Compound; Symmetry; Case; Theory; Remark; A_iso(⁶⁹Ga) [MHz]; ⁶⁹Ga anisotropic hyperfine parameter b (A∥ = a + 2b) [MHz]
zinc-blende GaAs; F-43m; As on Ga's site next to Ga on As's site, charge +1, spin 1/2, about Cs symmetry, nucleus: Ga with 3 Ga at 2.39 to 2.49 Å and 1 As at 2.52 Å, part of the defect and with the most spin; DFT-HSE06; "probably depends on the cell's size; sensitive to the k-mesh; the isotropic part lacks core polarization"; -95.7; 79.3
GaN; -; Pt-on-Ga substitution, charge +2, spin 1/2, about Cs symmetry, nucleus: Ga with 4 N at 1.92 to 2.01 Å, 3.21 Å from the atom with the most spin, mean of 4 alike; PBEsol on HSE06 geometries; the isotropic part lacks core polarization; -12.9; -0.68
beta-Ga2O3; C2/m; Ti on Ga's site next to interstitial O, charge 0, spin 1/2, on the Ga site with 6 O at a mean 2.00 Å, about C1 symmetry, nucleus: Ga with 4 O at 1.83 to 1.90 Å, 2.38 Å from the atom with the most spin; DD-PBE0 on HSE06 geometries; "this charge is never the stable one; the isotropic part lacks core polarization"; -35.6; -0.89
InGaZnO4; #10; Ir-on-Ga substitution, Ga and Zn ordered in rows, charge 0, spin 1, about Cs symmetry, nucleus: Ga with 5 O at 1.86 to 2.21 Å, 3.39 Å from the atom with the most spin, mean of 2 alike; PBEsol on HSE06 geometries; the isotropic part lacks core polarization; 69.9; 2.91
alpha-Al2O3; #167; defect pair of a Ga-on-Al substitution and a Zn-on-Al substitution, charge +1, spin 1, about C1 symmetry, nucleus: Ga with 6 O at 1.88 to 2.08 Å, part of the defect, 4.92 Å from the atom with the most spin; r2SCAN on HSE06 geometries; "HSE06, which gave the structure, may spread the hole too far; the isotropic part lacks core polarization; in a test radical the isotropic part was over 25% off the all-electron value"; -13.5; 0.45
zinc-blende GaP; F-43m; O on P's site next to a vacancy of Ga, charge 0, spin 1, about C3v symmetry, nucleus: Ga with 4 P at 2.36 to 2.37 Å, 4.65 Å from the atom with the most spin, mean of 3 alike; DFT-HSE06; the isotropic part lacks core polarization; -4.89; -0.13